Relaxed structures from a DFT study of the Zn vacancy at the threading edge (a-type) dislocation in ZnO (P63mc)

They can include metastable forms and reference structures, such as a clean host or a free molecule. Learned potentials proposed many of the starting structures, and made any amorphous part.

The defect in the perfect supercell (O336Zn335, net moment 2 μB), relaxed in r2SCAN:
671
Lattice="17.7938 -19.6126 0 21.0291 19.6126 0 0 0 10.4225" pbc="T T T"
O 16.167 -14.931 1.941
O 19.422 -14.93 1.943
O 1.623 -0.947 1.947
O 37.2 -0.949 1.943
O 3.25 1.87 1.947
O 35.573 1.871 1.94
O 22.651 -14.94 1.963
O 11.321 -12.139 1.965
O 14.554 -12.137 1.961
O 17.794 -12.14 1.952
O 21.034 -12.137 1.963
O 24.267 -12.139 1.966
O 9.704 -9.337 1.967
O 12.94 -9.338 1.965
O 16.176 -9.34 1.964
O 19.411 -9.341 1.965
O 22.648 -9.338 1.966
O 25.883 -9.338 1.967
O 8.087 -6.536 1.968
O 11.323 -6.537 1.967
O 14.559 -6.539 1.967
O 17.794 -6.539 1.966
O 21.028 -6.539 1.967
O 24.265 -6.538 1.967
O 27.5 -6.537 1.967
O 30.736 -6.536 1.967
O 6.469 -3.734 1.967
O 9.705 -3.735 1.968
O 12.941 -3.737 1.968
O 16.176 -3.737 1.968
O 19.411 -3.738 1.968
O 22.646 -3.737 1.967
O 25.882 -3.736 1.967
O 29.118 -3.735 1.966
O 32.353 -3.734 1.964
O 4.853 -0.934 1.958
O 8.087 -0.934 1.967
O 11.322 -0.935 1.968
O 14.558 -0.935 1.968
O 17.793 -0.936 1.968
O 21.029 -0.936 1.968
O 24.265 -0.935 1.967
O 27.5 -0.935 1.966
O 30.736 -0.933 1.963
O 33.97 -0.934 1.951
O 6.476 1.87 1.966
O 9.707 1.868 1.968
O 12.941 1.867 1.968
O 16.176 1.866 1.968
O 19.411 1.866 1.968
O 22.646 1.866 1.968
O 25.881 1.867 1.967
O 29.116 1.868 1.965
O 32.346 1.87 1.961
O 8.091 4.671 1.967
O 11.324 4.67 1.968
O 14.559 4.669 1.968
O 17.794 4.668 1.968
O 21.029 4.668 1.968
O 24.263 4.669 1.968
O 27.498 4.67 1.967
O 30.732 4.671 1.964
O 33.965 4.673 1.958
O 9.708 7.473 1.968
O 12.942 7.472 1.968
O 16.176 7.471 1.968
O 19.411 7.47 1.968
O 22.646 7.47 1.968
O 25.881 7.471 1.968
O 29.115 7.473 1.966
O 11.325 10.275 1.968
O 14.559 10.274 1.968
O 17.794 10.273 1.968
O 21.029 10.272 1.968
O 24.264 10.273 1.968
O 27.498 10.274 1.968
O 16.176 13.075 1.966
O 19.411 13.073 1.966
O 22.646 13.073 1.967
O 25.882 13.075 1.967
O 17.793 15.871 1.962
O 21.029 15.872 1.962
O 24.265 15.872 1.966
O 17.797 -17.745 2.147
Zn 17.796 -15.893 2.518
Zn 1.604 0.943 2.533
Zn 37.221 0.941 2.516
Zn 14.565 -15.88 2.569
Zn 21.024 -15.879 2.575
Zn 12.94 -13.076 2.59
Zn 16.176 -13.077 2.579
Zn 19.411 -13.076 2.581
Zn 22.647 -13.075 2.592
Zn 11.322 -10.272 2.593
Zn 14.558 -10.273 2.593
Zn 17.793 -10.279 2.59
Zn 21.029 -10.273 2.594
Zn 24.265 -10.273 2.594
Zn 27.501 -10.272 2.595
Zn 9.704 -7.47 2.595
Zn 12.94 -7.471 2.594
Zn 16.176 -7.474 2.593
Zn 19.411 -7.474 2.594
Zn 22.647 -7.471 2.595
Zn 25.883 -7.471 2.595
Zn 29.119 -7.47 2.595
Zn 4.852 -4.669 2.596
Zn 8.086 -4.667 2.595
Zn 11.322 -4.669 2.595
Zn 14.558 -4.671 2.595
Zn 17.793 -4.672 2.595
Zn 21.029 -4.672 2.595
Zn 24.265 -4.67 2.595
Zn 27.501 -4.669 2.594
Zn 30.737 -4.667 2.593
Zn 3.234 -1.866 2.586
Zn 6.465 -1.865 2.593
Zn 9.703 -1.867 2.595
Zn 12.94 -1.869 2.595
Zn 16.175 -1.87 2.595
Zn 19.411 -1.87 2.595
Zn 22.647 -1.869 2.595
Zn 25.883 -1.868 2.594
Zn 29.12 -1.867 2.593
Zn 32.358 -1.864 2.589
Zn 35.589 -1.866 2.58
Zn 4.851 0.935 2.586
Zn 8.088 0.934 2.596
Zn 11.323 0.933 2.596
Zn 14.558 0.932 2.595
Zn 17.793 0.932 2.595
Zn 21.029 0.932 2.595
Zn 24.264 0.933 2.595
Zn 27.5 0.934 2.594
Zn 30.735 0.934 2.592
Zn 33.973 0.936 2.578
Zn 6.47 3.737 2.593
Zn 9.706 3.736 2.595
Zn 12.941 3.735 2.595
Zn 16.176 3.734 2.595
Zn 19.411 3.734 2.595
Zn 22.646 3.734 2.595
Zn 25.881 3.735 2.594
Zn 29.117 3.736 2.593
Zn 32.353 3.737 2.589
Zn 8.089 6.538 2.594
Zn 11.324 6.538 2.595
Zn 14.559 6.537 2.595
Zn 17.794 6.536 2.595
Zn 21.029 6.536 2.595
Zn 24.264 6.537 2.595
Zn 27.499 6.537 2.594
Zn 30.734 6.538 2.592
Zn 12.941 9.34 2.595
Zn 16.176 9.339 2.595
Zn 19.411 9.338 2.595
Zn 22.646 9.339 2.595
Zn 25.881 9.339 2.595
Zn 29.116 9.34 2.594
Zn 14.559 12.142 2.595
Zn 17.794 12.141 2.594
Zn 21.029 12.14 2.594
Zn 24.264 12.141 2.595
Zn 27.499 12.142 2.595
Zn 16.176 14.944 2.593
Zn 19.412 14.944 2.592
Zn 22.645 14.944 2.593
Zn 21.029 17.752 2.575
O 14.553 -15.872 4.547
O 17.794 -15.846 4.538
O 37.179 0.92 4.536
O 21.035 -15.874 4.554
O 12.938 -13.072 4.568
O 16.173 -13.067 4.558
O 19.414 -13.068 4.56
O 22.649 -13.073 4.57
O 11.321 -10.271 4.571
O 14.557 -10.272 4.571
O 17.794 -10.276 4.569
O 21.03 -10.272 4.572
O 24.266 -10.272 4.573
O 27.501 -10.272 4.573
O 9.704 -7.47 4.573
O 12.94 -7.471 4.573
O 16.176 -7.473 4.572
O 19.411 -7.474 4.572
O 22.647 -7.472 4.573
O 25.883 -7.47 4.573
O 29.119 -7.47 4.573
O 4.853 -4.671 4.574
O 8.086 -4.668 4.574
O 11.322 -4.669 4.574
O 14.558 -4.671 4.573
O 17.793 -4.672 4.573
O 21.029 -4.671 4.573
O 24.265 -4.67 4.573
O 27.501 -4.669 4.573
O 30.737 -4.668 4.572
O 3.24 -1.874 4.564
O 6.468 -1.866 4.572
O 9.704 -1.867 4.574
O 12.94 -1.869 4.574
O 16.175 -1.87 4.574
O 19.411 -1.87 4.574
O 22.647 -1.869 4.573
O 25.883 -1.868 4.573
O 29.119 -1.867 4.571
O 32.355 -1.866 4.568
O 35.584 -1.873 4.559
O 1.646 0.918 4.55
O 4.861 0.934 4.564
O 8.09 0.935 4.574
O 11.323 0.933 4.574
O 14.558 0.932 4.574
O 17.793 0.932 4.574
O 21.029 0.932 4.574
O 24.264 0.933 4.573
O 27.499 0.934 4.572
O 30.733 0.935 4.57
O 33.963 0.934 4.557
O 6.474 3.737 4.572
O 9.707 3.736 4.573
O 12.941 3.735 4.574
O 16.176 3.734 4.574
O 19.411 3.734 4.574
O 22.646 3.734 4.574
O 25.881 3.735 4.573
O 29.115 3.736 4.571
O 32.349 3.737 4.567
O 8.091 6.539 4.573
O 11.325 6.538 4.574
O 14.559 6.537 4.574
O 17.794 6.536 4.574
O 21.029 6.536 4.574
O 24.264 6.536 4.573
O 27.498 6.538 4.573
O 30.732 6.539 4.571
O 12.942 9.34 4.574
O 16.176 9.339 4.574
O 19.411 9.338 4.573
O 22.646 9.338 4.574
O 25.881 9.339 4.573
O 29.116 9.341 4.573
O 14.559 12.142 4.573
O 17.794 12.14 4.572
O 21.029 12.139 4.573
O 24.264 12.14 4.573
O 27.498 12.142 4.574
O 16.177 14.942 4.572
O 19.411 14.941 4.57
O 22.647 14.94 4.571
O 21.03 17.739 4.553
Zn 17.792 -17.744 5.066
Zn 16.179 -14.946 5.17
Zn 19.408 -14.947 5.173
Zn 22.644 -14.944 5.193
Zn 11.322 -12.141 5.197
Zn 14.559 -12.143 5.194
Zn 17.794 -12.149 5.194
Zn 21.028 -12.144 5.196
Zn 24.265 -12.141 5.199
Zn 9.704 -9.338 5.2
Zn 12.94 -9.34 5.199
Zn 16.177 -9.343 5.197
Zn 19.41 -9.343 5.198
Zn 22.647 -9.34 5.2
Zn 25.883 -9.339 5.2
Zn 8.086 -6.535 5.201
Zn 11.322 -6.537 5.2
Zn 14.559 -6.54 5.2
Zn 17.793 -6.54 5.2
Zn 21.028 -6.54 5.2
Zn 24.265 -6.538 5.2
Zn 27.501 -6.536 5.2
Zn 30.737 -6.535 5.2
Zn 6.468 -3.732 5.2
Zn 9.704 -3.735 5.201
Zn 12.94 -3.737 5.201
Zn 16.176 -3.738 5.201
Zn 19.411 -3.738 5.2
Zn 22.646 -3.737 5.2
Zn 25.883 -3.736 5.2
Zn 29.119 -3.734 5.199
Zn 32.355 -3.732 5.197
Zn 1.617 -0.929 5.18
Zn 4.846 -0.93 5.198
Zn 8.085 -0.933 5.2
Zn 11.322 -0.934 5.201
Zn 14.557 -0.935 5.201
Zn 17.793 -0.936 5.201
Zn 21.029 -0.936 5.201
Zn 24.265 -0.935 5.2
Zn 27.502 -0.934 5.199
Zn 30.739 -0.932 5.197
Zn 33.977 -0.929 5.193
Zn 37.207 -0.928 5.172
Zn 3.232 1.867 5.18
Zn 6.469 1.869 5.199
Zn 9.706 1.869 5.201
Zn 12.941 1.867 5.201
Zn 16.176 1.866 5.201
Zn 19.411 1.866 5.201
Zn 22.646 1.866 5.201
Zn 25.882 1.867 5.2
Zn 29.118 1.868 5.198
Zn 32.355 1.869 5.194
Zn 35.592 1.868 5.169
Zn 8.089 4.671 5.199
Zn 11.324 4.67 5.201
Zn 14.559 4.669 5.201
Zn 17.794 4.668 5.201
Zn 21.029 4.668 5.201
Zn 24.264 4.669 5.2
Zn 27.499 4.67 5.199
Zn 30.735 4.67 5.197
Zn 33.973 4.668 5.189
Zn 9.707 7.473 5.2
Zn 12.942 7.472 5.201
Zn 16.176 7.471 5.201
Zn 19.411 7.47 5.201
Zn 22.646 7.47 5.201
Zn 25.881 7.471 5.2
Zn 29.116 7.472 5.199
Zn 11.325 10.275 5.2
Zn 14.559 10.274 5.2
Zn 17.794 10.273 5.2
Zn 21.029 10.272 5.2
Zn 24.263 10.273 5.201
Zn 27.498 10.274 5.2
Zn 16.177 13.076 5.2
Zn 19.412 13.076 5.199
Zn 22.646 13.075 5.199
Zn 25.88 13.076 5.201
Zn 17.796 15.88 5.196
Zn 21.029 15.881 5.192
Zn 24.263 15.879 5.199
O 17.79 -17.743 7.079
O 19.415 -14.95 7.148
O 16.172 -14.949 7.145
O 37.213 -0.933 7.147
O 35.591 1.876 7.144
O 22.648 -14.942 7.172
O 17.794 -12.151 7.174
O 11.322 -12.139 7.175
O 14.562 -12.145 7.173
O 21.025 -12.146 7.175
O 24.265 -12.14 7.177
O 9.704 -9.337 7.178
O 12.942 -9.341 7.178
O 16.177 -9.344 7.176
O 19.41 -9.344 7.177
O 22.645 -9.342 7.178
O 25.883 -9.338 7.179
O 8.086 -6.535 7.179
O 11.323 -6.538 7.179
O 14.559 -6.54 7.178
O 17.793 -6.54 7.178
O 21.028 -6.54 7.179
O 24.264 -6.539 7.179
O 27.501 -6.536 7.179
O 30.737 -6.535 7.178
O 6.467 -3.731 7.179
O 9.704 -3.735 7.179
O 12.94 -3.737 7.179
O 16.176 -3.738 7.179
O 19.411 -3.738 7.179
O 22.646 -3.738 7.179
O 25.883 -3.736 7.179
O 29.119 -3.734 7.178
O 32.356 -3.731 7.176
O 1.609 -0.93 7.156
O 4.844 -0.928 7.178
O 8.084 -0.933 7.179
O 11.321 -0.935 7.18
O 14.557 -0.936 7.18
O 17.793 -0.936 7.179
O 21.029 -0.936 7.179
O 24.265 -0.936 7.179
O 27.502 -0.935 7.178
O 30.739 -0.933 7.176
O 33.979 -0.928 7.173
O 3.228 1.874 7.156
O 6.464 1.867 7.178
O 9.703 1.868 7.18
O 12.94 1.867 7.18
O 16.175 1.866 7.18
O 19.411 1.866 7.179
O 22.647 1.866 7.179
O 25.883 1.867 7.178
O 29.119 1.868 7.177
O 32.358 1.868 7.173
O 8.089 4.67 7.178
O 11.324 4.67 7.179
O 14.559 4.669 7.18
O 17.793 4.668 7.18
O 21.029 4.668 7.179
O 24.264 4.669 7.179
O 27.499 4.67 7.178
O 30.733 4.671 7.175
O 33.967 4.672 7.168
O 9.707 7.473 7.179
O 12.942 7.472 7.179
O 16.176 7.471 7.179
O 19.411 7.47 7.179
O 22.646 7.471 7.179
O 25.881 7.472 7.179
O 29.115 7.473 7.178
O 11.325 10.275 7.179
O 14.56 10.275 7.179
O 17.794 10.273 7.179
O 21.029 10.273 7.179
O 24.264 10.274 7.179
O 27.498 10.275 7.179
O 16.178 13.078 7.178
O 19.411 13.075 7.177
O 22.647 13.075 7.178
O 25.88 13.079 7.18
O 17.797 15.883 7.175
O 21.029 15.876 7.172
O 24.261 15.884 7.178
Zn 14.562 -15.879 7.786
Zn 17.793 -15.914 7.787
Zn 21.025 -15.878 7.793
Zn 12.941 -13.076 7.798
Zn 16.177 -13.097 7.798
Zn 19.409 -13.097 7.8
Zn 22.646 -13.076 7.801
Zn 11.322 -10.273 7.804
Zn 14.559 -10.28 7.801
Zn 17.793 -10.285 7.8
Zn 21.027 -10.28 7.802
Zn 24.265 -10.274 7.805
Zn 27.501 -10.272 7.806
Zn 9.704 -7.47 7.806
Zn 12.94 -7.473 7.805
Zn 16.176 -7.477 7.804
Zn 19.41 -7.477 7.804
Zn 22.646 -7.474 7.805
Zn 25.883 -7.471 7.806
Zn 29.119 -7.469 7.806
Zn 4.847 -4.664 7.804
Zn 8.084 -4.666 7.806
Zn 11.321 -4.669 7.806
Zn 14.558 -4.672 7.806
Zn 17.793 -4.673 7.806
Zn 21.029 -4.673 7.806
Zn 24.265 -4.67 7.806
Zn 27.502 -4.668 7.805
Zn 30.739 -4.666 7.804
Zn 3.217 -1.854 7.804
Zn 6.46 -1.861 7.803
Zn 9.701 -1.866 7.806
Zn 12.939 -1.869 7.806
Zn 16.175 -1.87 7.806
Zn 19.411 -1.87 7.806
Zn 22.647 -1.87 7.806
Zn 25.884 -1.868 7.805
Zn 29.122 -1.866 7.804
Zn 32.363 -1.861 7.8
Zn 35.606 -1.854 7.799
Zn 4.832 0.944 7.804
Zn 8.081 0.936 7.804
Zn 11.321 0.934 7.806
Zn 14.557 0.932 7.807
Zn 17.793 0.932 7.807
Zn 21.029 0.932 7.806
Zn 24.265 0.933 7.806
Zn 27.502 0.934 7.804
Zn 30.742 0.936 7.801
Zn 33.99 0.944 7.798
Zn 1.577 0.958 7.792
Zn 37.236 0.953 7.787
Zn 6.469 3.736 7.803
Zn 9.705 3.736 7.806
Zn 12.941 3.735 7.807
Zn 16.176 3.734 7.807
Zn 19.411 3.734 7.807
Zn 22.646 3.734 7.806
Zn 25.882 3.735 7.806
Zn 29.118 3.736 7.804
Zn 32.354 3.736 7.798
Zn 8.088 6.538 7.805
Zn 11.324 6.538 7.806
Zn 14.559 6.537 7.807
Zn 17.794 6.537 7.807
Zn 21.029 6.536 7.806
Zn 24.264 6.537 7.806
Zn 27.499 6.537 7.805
Zn 30.734 6.538 7.803
Zn 12.942 9.341 7.806
Zn 16.176 9.339 7.806
Zn 19.411 9.339 7.806
Zn 22.646 9.339 7.806
Zn 25.881 9.339 7.806
Zn 29.116 9.34 7.805
Zn 14.561 12.144 7.805
Zn 17.794 12.142 7.805
Zn 21.029 12.142 7.805
Zn 24.263 12.142 7.806
Zn 27.497 12.144 7.806
Zn 16.182 14.949 7.802
Zn 19.412 14.945 7.801
Zn 22.645 14.945 7.802
Zn 21.028 17.75 7.792
O 17.793 -15.694 9.681
O 1.767 0.848 9.688
O 37.046 0.843 9.68
O 14.543 -15.867 9.767
O 21.042 -15.869 9.774
O 12.932 -13.069 9.777
O 16.16 -13.067 9.776
O 19.426 -13.068 9.778
O 22.654 -13.071 9.78
O 11.32 -10.269 9.783
O 14.556 -10.271 9.78
O 17.793 -10.282 9.78
O 21.031 -10.272 9.781
O 24.266 -10.271 9.784
O 27.502 -10.271 9.784
O 9.703 -7.468 9.784
O 12.94 -7.47 9.783
O 16.176 -7.476 9.783
O 19.41 -7.476 9.783
O 22.647 -7.471 9.784
O 25.883 -7.47 9.784
O 29.119 -7.469 9.784
O 4.852 -4.67 9.783
O 8.084 -4.666 9.785
O 11.321 -4.668 9.785
O 14.558 -4.672 9.784
O 17.793 -4.673 9.784
O 21.029 -4.672 9.784
O 24.265 -4.67 9.784
O 27.502 -4.668 9.784
O 30.739 -4.666 9.783
O 3.233 -1.882 9.782
O 6.463 -1.863 9.783
O 9.701 -1.866 9.785
O 12.939 -1.869 9.785
O 16.175 -1.87 9.785
O 19.411 -1.87 9.785
O 22.647 -1.87 9.784
O 25.884 -1.868 9.784
O 29.122 -1.866 9.783
O 32.36 -1.863 9.779
O 35.59 -1.883 9.777
O 4.865 0.944 9.782
O 8.089 0.935 9.783
O 11.323 0.933 9.785
O 14.558 0.932 9.785
O 17.793 0.932 9.785
O 21.029 0.932 9.785
O 24.264 0.932 9.784
O 27.499 0.933 9.783
O 30.733 0.935 9.78
O 33.955 0.945 9.775
O 6.478 3.74 9.781
O 9.708 3.736 9.785
O 12.942 3.735 9.785
O 16.176 3.734 9.785
O 19.411 3.734 9.785
O 22.646 3.734 9.785
O 25.881 3.734 9.784
O 29.114 3.736 9.782
O 32.344 3.741 9.777
O 8.092 6.54 9.783
O 11.325 6.538 9.785
O 14.559 6.537 9.785
O 17.793 6.536 9.785
O 21.028 6.536 9.785
O 24.263 6.536 9.784
O 27.497 6.538 9.784
O 30.73 6.541 9.781
O 12.942 9.34 9.785
O 16.176 9.338 9.785
O 19.411 9.337 9.784
O 22.646 9.337 9.784
O 25.881 9.339 9.784
O 29.115 9.342 9.784
O 14.559 12.142 9.784
O 17.793 12.139 9.784
O 21.029 12.137 9.783
O 24.265 12.139 9.784
O 27.498 12.143 9.784
O 16.177 14.942 9.781
O 19.412 14.935 9.779
O 22.646 14.935 9.781
O 21.03 17.73 9.773
Zn 16.183 -14.965 10.386
Zn 19.402 -14.966 10.388
Zn 22.65 -14.94 10.408
Zn 17.793 -12.158 10.394
Zn 11.318 -12.138 10.409
Zn 14.55 -12.14 10.407
Zn 21.036 -12.141 10.409
Zn 24.268 -12.139 10.411
Zn 9.703 -9.337 10.411
Zn 12.939 -9.339 10.41
Zn 16.177 -9.345 10.408
Zn 19.409 -9.346 10.409
Zn 22.647 -9.34 10.411
Zn 25.884 -9.338 10.412
Zn 8.086 -6.534 10.412
Zn 11.322 -6.537 10.411
Zn 14.559 -6.54 10.411
Zn 17.793 -6.541 10.411
Zn 21.027 -6.541 10.411
Zn 24.265 -6.538 10.411
Zn 27.501 -6.536 10.411
Zn 30.737 -6.534 10.411
Zn 6.466 -3.731 10.411
Zn 9.703 -3.735 10.412
Zn 12.94 -3.737 10.412
Zn 16.176 -3.738 10.412
Zn 19.411 -3.738 10.412
Zn 22.646 -3.738 10.411
Zn 25.883 -3.736 10.411
Zn 29.12 -3.734 10.41
Zn 32.357 -3.73 10.408
Zn 1.603 -0.914 10.393
Zn 4.839 -0.925 10.4
Zn 8.082 -0.932 10.411
Zn 11.321 -0.935 10.412
Zn 14.557 -0.936 10.412
Zn 17.793 -0.936 10.412
Zn 21.029 -0.936 10.412
Zn 24.265 -0.936 10.411
Zn 27.503 -0.934 10.41
Zn 30.741 -0.932 10.407
Zn 33.985 -0.924 10.393
Zn 37.222 -0.913 10.387
Zn 3.211 1.871 10.393
Zn 6.474 1.874 10.411
Zn 9.706 1.868 10.412
Zn 12.94 1.867 10.412
Zn 16.176 1.866 10.412
Zn 19.411 1.866 10.412
Zn 22.646 1.866 10.412
Zn 25.882 1.867 10.411
Zn 29.116 1.869 10.409
Zn 32.348 1.875 10.406
Zn 35.611 1.874 10.385
Zn 8.091 4.673 10.412
Zn 11.325 4.67 10.412
Zn 14.559 4.669 10.412
Zn 17.794 4.668 10.412
Zn 21.029 4.668 10.412
Zn 24.263 4.668 10.412
Zn 27.498 4.67 10.411
Zn 30.731 4.673 10.409
Zn 33.965 4.673 10.403
Zn 9.709 7.474 10.412
Zn 12.942 7.472 10.412
Zn 16.176 7.471 10.412
Zn 19.411 7.47 10.412
Zn 22.646 7.47 10.412
Zn 25.88 7.471 10.412
Zn 29.114 7.474 10.411
Zn 11.325 10.276 10.412
Zn 14.559 10.274 10.412
Zn 17.794 10.272 10.412
Zn 21.029 10.271 10.412
Zn 24.263 10.272 10.412
Zn 27.498 10.275 10.412
Zn 16.177 13.076 10.41
Zn 19.412 13.072 10.411
Zn 22.645 13.072 10.411
Zn 25.88 13.076 10.412
Zn 17.798 15.872 10.408
Zn 21.029 15.873 10.407
Zn 24.26 15.872 10.411
